## a bilayer of SnSSe (S-Sn-Se from the bottom) on PtSe2 midway between AbC AcB and AbC BaC stacking, sites lettered from the bottom, anions in capitals, strained to a common lattice
optB86b-vdW results
remark: not checked against measurements; rough, as the gap is nearly or fully closed
change in electrostatic potential from the bottom vacuum to the top vacuum: 301.0 mV

## monoclinic ZrO2, Sr_Zr center, overall spin moment 1 μB when the defect charge is -1, 0 μB when it is -2
r2SCAN results
remark: one charge is never the lowest (negative U)
configuration-coordinate difference ΔQ between the q = -1 and q = -2 equilibrium geometries: 2.76 amu^½ Å
max. atomic displacement, -1/-2: 0.26 Å

## Ge, (Bi_Ge–C_Ge) defect complex, at the measured lattice, charge -1, atom: C with 3 Ge at 1.98 to 2.00 Å, part of the defect
r2SCAN ΔSCF results
remark: such values missed their lab check; one k-point can split like atoms by about 0.3 eV
C 1s BE shift due to initial-state effects, relative to the C-on-Ge defect at q = 0: -1.36 eV

## the reaction AlH2(N(CH3)2)* → AlH(N(CH3)2)* + H* on Al/Cu-terminated θ-CuAl2(101)
harmonic transition-state theory on r2SCAN+rVV10//rev-vdW-DF2 results
remark: the same calculation in rev-vdW-DF2 missed its lab check on barriers
decadic logarithm of the forward rate coefficient in s⁻¹ at 200 °C: 10.7
decadic logarithm of the forward rate coefficient in s⁻¹ at 300 °C: 11.2
decadic logarithm of the forward rate coefficient in s⁻¹ at 400 °C: 11.5
log₁₀(k_−1/s⁻¹), reverse step, per site with θ = 1 for each reacting adsorbate, T = 300 °C: 10.4
common logarithm of the reaction probability per molecule striking the surface from the gas at 300 °C: 0.0

## amorphous Ga-Zn mixed oxide with a molar Ga-to-Zn ratio of 1:1, O atom (bonded to 2 Ga and 2 Zn; 3.59 Å from the defect) at an O vacancy (charge 0; the missing O was bonded to 1 Ga and 2 Zn; nearest metals Zn at 1.4 Å, Ga at 1.7 Å, Zn at 1.9 Å, Ga at 3.1 Å and Ga at 3.4 Å)
LAK on r2SCAN geometries results
remark: such values missed their lab check; a learned potential made the glass
¹⁷O NMR quadrupolar coupling parameter C_Q: 2.24 MHz

## gas-phase proton-transfer reaction B(CH3)(OH)2 + H2O → B(OH)3 + CH4
r2SCAN-D4//ωB97X-D3(BJ) results
enthalpy of reaction at 298 K: -123.6 kJ mol⁻¹

## gas-phase proton-transfer reaction In(NH2)F2 + NH3 → In(NH2)2F + HF
PW6B95-D3(BJ)//ωB97X-D3(BJ) results
enthalpy of reaction at 298 K: 43.6 kJ mol⁻¹

## trimethylsilylated α-cristobalite SiO2(101) (2.4 OSiMe3/nm², 2.4 OH/nm²), N atom (in NH; bonded to H, and to C and Si of the surface; accepting an H bond from O, donating an H bond to O) of reacted NH (turned into CH4N (with CH3 from the slab, on Si)), θ = 0.61 nm⁻²
r2SCAN ΔSCF on r2SCAN+rVV10 geometries results
remark: not checked against measurements; one of several forms of this termination; other products may be lower
N 1s CLS relative to N coordinated to 3 H in an isolated NH3 molecule: -2.00 eV
N 1s XPS shift due to initial-state effects, relative to N with 3 bonded H neighbors in NH3 vapor: 0.28 eV
final-state component ΔE_final of the N 1s shift from N bonded to 3 H in NH3 gas: -2.28 eV

## m-ZrO2 (space group P21/c) with substitutional La at 3.12% of cation sites and H at 1.56% of anion sites, zero pressure, one Zr31LaO63H SQS
HSE06 results
direction-averaged clamped-strain static permittivity: 19.6
ε_min^S (static, smallest principal value): 16.5
middle principal static relative permittivity at fixed strain: 20.4
maximum principal static dielectric constant, strain-clamped: 21.9

## aqueous species AsO2(H3SiO4)2⁻, tetrahedral, singlet, ligand bound by 2 O, protonated at O ×6; ligand, in any protonation state: silicate
B3LYP-D4/C-PCM with 12 explicit outer waters results
mean length of the bonds between As and ligand O: 1.752 Å
mean As–O(oxido) bond length: 1.659 Å
number of hydrogen bonds accepted from the solute by outer-shell water molecules: 5
hydrogen-bond number NHB (donor: outer waters, acceptor: solute): 10

## In-Ga-Zn oxide (amorphous, 1:4:1 metal atomic ratio), O atom (bonded to 2 Ga and 2 Zn; 3.79 Å from the defect) at an O vacancy holding two H (charge +2; as one H on metal and a hydroxyl; the missing O was bonded to 3 Ga and 1 Zn; nearest metals Ga at 1.8 Å, Ga at 2.0 Å, Ga at 2.4 Å, Zn at 2.7 Å and Ga at 3.5 Å)
r2SCAN results
remark: not checked against measurements; a learned potential made the glass; without the cell's charged background, about 0.2 eV higher per unit of positive charge; with the core hole its sign may differ
initial-state O 1s binding energy relative to the average for oxygen in the defect-free film: 0.55 eV
initial-state contribution to the O 1s binding energy shift, referenced to the same atom with no defect present: 0.03 eV

## amorphous In-Ga mixed oxide with a molar In-to-Ga ratio of 2:1, O atom (bonded to 2 In and 2 Ga; 2.54 Å from the defect) at interstitial H (charge +1; as a hydroxyl; nearest metals In at 2.5 Å, In at 2.7 Å, Ga at 2.7 Å, In at 2.7 Å and In at 2.9 Å)
r2SCAN results
remark: such values missed their lab check; a learned potential made the glass
¹⁷O NMR quadrupolar coupling parameter C_Q: -2.36 MHz
ηQ: 0.47

## reaction Ni(CH2CHCH2)(Cp)* → Ni(Cp)* + CH2CHCH2* on Si-terminated NiSi2(111) precovered with 15.6 Ni per nm², slab area 1.15 × 10⁻¹⁴ cm² per cell
RPBE//rev-vdW-DF2 results
remark: this method puts whole depositions too far uphill
ΔEr (each adsorbed species calculated separately): -0.81 eV

## Si2H6 adsorbed on bare wurtzite ZnO(10-10), coverage 0.75 per nm², intact
ωB97M-V//r2SCAN+rVV10 results
remark: not checked against measurements; at best metastable, as a reacted form is lower in r2SCAN+rVV10
E_slab+ads − E_slab − E_ads,free: -0.82 eV

## Co [Fm-3m], freestanding [100]-oriented nanowire, 1 nm in diameter,, 26 atoms/cell
PBEsol results
remark: a lower magnetic state may have been missed
maximum atomic magnetic moment: 1.89 Bohr magnetons
minimum atomic magnetic moment m_min (negative when opposite to the largest moment): 1.60 Bohr magnetons
signed sum of atomic magnetic moments in the 26-atom cell: 45.00 Bohr magnetons

## aniline (C6H5NH2) adsorbed on the clean (100) surface of TaC, molecular adsorption, coverage 0.78 nm⁻²
vdW-DF2 results
remark: the same calculation in r2SCAN+rVV10 missed its lab check
E_slab+ads − E_slab − E_ads,free: -1.09 eV

## monoclinic HfO2(010) between TiN(001) electrodes with 7.5 more O per nm², Ti atom (bonded to 5 N at 2.00 to 2.17 Å; 2.2 Å from the defect's centre; 4.5 Å into the electrode from the electrode's outer plane) at an N vacancy (4.4 Å into the electrode from the electrode's outer plane) in a stack
r2SCAN results
remark: one small model of the interface
titanium net charge from Bader partitioning of the ground-state density: 1.67 e

## amorphous In-Ga mixed oxide with a molar In-to-Ga ratio of 1:2, In atom (bonded to 6 O; to 5 O without the defect; 3.65 Å from the defect) at an O vacancy holding one H (charge +1; as H on metal; the missing O was bonded to 1 In and 2 Ga; nearest metals Ga at 1.7 Å, In at 2.2 Å, Ga at 2.4 Å, In at 3.2 Å and Ga at 3.6 Å)
r2SCAN results
remark: such values missed their lab check, which had only other elements; a learned potential made the glass
quadrupole coupling constant C_Q of ¹¹⁵In: 240 MHz
ηQ: 0.62

## Nb diffusion along the Σ7 (321)[-111] symmetric tilt grain boundary in bcc Mo
RPBE results
remark: the same calculation in r2SCAN missed its lab check
substitutional niobium energy relative to the most stable niobium state there: 0.00 eV
substitutional niobium–molybdenum vacancy pair energy relative to the most stable niobium state there: 1.34 eV
energy of interstitial or interstitialcy Nb above the most favourable Nb configuration there: 1.57 eV

## (10-14) NiCl2, ligand transfer Cl* + HBr → Br* + HCl, which hands Br to a top Ni atom (originally bonded to 5 Cl), periodic surface cell, 1.44 nm² in area
r2SCAN+rVV10 results
remark: the saddle may be that of another motion
Bader charge on the reacting Ni atom in the transition state: 1.05 e
Bader charge on the reacting Cl atom in the transition state: -0.32 e
Bader charge on the reacting H atom in the transition state: 0.38 e
Bader charge on the reacting Br atom in the transition state: -0.55 e

## alpha-Al2O3 [R-3c], (C_Al–C_Al) defect complex, charge +4, Ci symmetry, local vibrational mode: the 3rd highest of 6, shared by the defect's C and C
r2SCAN results
angle between the c axis and the displacement of the other of the two C atoms in the defect: 89 deg

## bixbyite Sc2O3, (Al_Sc–H_i) defect complex, charge +1, C1 symmetry, local vibrational mode: the 3rd highest of 3, a bend or wag of H across its bond to O
r2SCAN results
harmonic wavenumber shift Δν for ¹⁸O-for-¹⁶O substitution at one oxygen atom 0.99 Å from the defect's hydrogen: -1.4 cm^-1

## initially bare TiN(100), after adding 8.4 O per nm², one impact of a neutral 25 eV Ar atom, incident along the normal, aimed at a point 0.1 Å from the highest Ti atom, on a line that passes 0.10 Å from Ti at the top and 1.90 Å from O 0.2 Å above the top, slab at 0 K, at the moment of the greatest force on the projectile
r2SCAN molecular dynamics results
remark: one trajectory, not a mean
net force on the projectile: 54.5 eV/Å
distance between the projectile and the nearest Ti atom: 1.53 Å
projectile depth below the topmost host atom (negative if above): -1.41 Å
kinetic energy carried by the projectile: 5.54 eV

## the reaction SiH2F2* → SiHF2* + H* on Si-terminated ZrSi2(021) (axes c < a < b)
optB88-vdW//rev-vdW-DF2 results
remark: the same calculation in rev-vdW-DF2 missed its lab check; DFT didn't follow the whole path
ETS − EIS, with the adsorbed reactant as initial state: 0.25 eV
saddle-point energy with respect to the gaseous reactant: -0.11 eV

## amorphous Ga-Zn mixed oxide with a molar Ga-to-Zn ratio of 1:2, O atom (neighbours Zn at 1.86 Å (which has 4 O), Zn at 1.88 Å (4 O), Zn at 1.91 Å (4 O)), defect-free quenched configuration #6
r2SCAN results
remark: not checked against measurements; a learned potential made the glass
initial-state O 1s binding energy relative to the average for oxygen in the defect-free film: -0.68 eV

## C on a Si site at the Si-terminated CoSi2(111)/bcc Ta(110) coincidence interface, 1 solute per 1.22 nm², 5:8 surface unit cell match, twist angle 24.7°, Ta strain 0.5% and -1.5%
r2SCAN results
remark: this method missed its lab check; an idealized interface, with no sites tried inside the Ta; the conductor would break within itself first
Rice-Wang strengthening energy per solute atom (positive = strengthening, negative = embrittling), solute remaining on the CoSi2 surface: 1.01 eV
solute-induced change in the work of separation per unit area, with the solute left on the CoSi2 fracture surface: 0.13 J/m2

## aqueous equilibrium [Cd(C2H7NO)(H2O)4]²⁺ + H2O ⇌ [Cd(C2H7NO)(OH)(H2O)4]⁺ + H⁺, ligand, in any protonation state: ethanolamine
r2SCAN-D4/SMD//B3LYP-D4 with no outer waters and a literature proton hydration energy results
remark: the same calculation in ωB97M-V/SMD missed its lab check; the method's mean absolute error on like measurements is 4.0 log units
pK_a at 25 °C: 10.5

## V_O near the SiO2/4H-SiC interface, polar (0001) and (000-1) faces, 5.2 Å into the amorphous SiO2 from interface 1, the Si face, (0001), of 4H-SiC against SiO2, total charge 0, reaction: Si-Si + NH3 → Si-NH2 + H-Si
HISS results
remark: one path at one site in one model; an end point may not be fully relaxed; not checked against measurements
apparent reaction barrier measured from the isolated neutral site and gaseous NH3: 0.92 eV
EFS relative to neutral site + NH3(g): -1.63 eV

## Zn4SeS3 [P-43m], Ga_Zn center, atomically ordered alloy
HSE06 results
remark: this charge state isn't settled
shortest Ga–S bond length, q = +1: 2.31 Å
gallium displacement from the lattice site in the +1 charge state: 0.02 Å
shortest Ga–S bond length, q = -1: 2.51 Å
gallium displacement from the lattice site in the -1 charge state: 1.16 Å

## GaN, (Cd_Ga–Cd_Ga) defect complex, charge -1, spin 1/2, about Cs symmetry, nucleus: N with 2 Ga at 1.89 Å and 2 Cd at 2.19 Å, with the most spin
DD-PBE0 on HSE06 geometries results
¹⁴N isotropic hyperfine coupling constant: 19.0 MHz
dipolar hyperfine coupling T of ¹⁴N (A∥ = A_iso + 2T): 27.0 MHz
¹⁴N NQCC: 3.87 MHz
Voronoi atomic spin population ρ: 0.562 electrons

## wurtzite AlN [P63mc], Hf on Al's site next to S on N's site, charge +1, spin 1/2, about Cs symmetry, nucleus: Al with 3 N at 1.85 to 1.86 Å and 1 S at 2.21 Å, 3.75 Å from the atom with the most spin, mean of 2 alike
HSE06 results
remark: the isotropic part lacks core polarization
a_iso(²⁷Al): 9.24 MHz
²⁷Al anisotropic hyperfine constant b (A∥ = a + 2b): 1.12 MHz

## H-capped diamond(111), each top C atom bonded to exactly one H, ordered monolayer of the alkyne C20H38 (C-H* + R-C≡CH → C-CH=CHR*, R = octadecyl), surface density 5.21 molecules per nm², 2 in each cell
r2SCAN+rVV10 on rev-vdW-DF2 geometries results
remark: not checked against measurements
ΔE_rxn per molecule (vs uncoated surface + gas, negative if favourable): -2.79 eV